Computed values

MACE-MPA-0 (machine-learned potential) gives Zr₅Li [P4/mmm] a lowest Γ-point phonon frequency excluding acoustic modes (imaginary reported as negative) of 50.84 cm-1.

r2SCAN meta-GGA gives Cd₃S₂Te [I4̄m2] a lowest Γ-point phonon frequency excluding acoustic modes (imaginary reported as negative) of 38.30 cm-1, a mean phonon thermal conductivity κph at a temperature of 300 K of 4.883 W/(m K), a κph(300 K) perpendicular to the c axis of 5.591 W/(m K) and a κl,avg (300 K, no isotope scattering) of 4.985 W/(m K).

r2SCAN meta-GGA gives ZrScRh₁₀ [C2/m] a lowest Γ-point phonon frequency excluding acoustic modes (imaginary reported as negative) of 90.73 cm-1.

DFT (PBEsol) gives Ti₅MoCo₄ [P4/mmm] (biaxially strained by +1.5% in the (110) plane) a lowest Γ-point phonon frequency excluding acoustic modes (imaginary reported as negative) of 57.34 cm-1.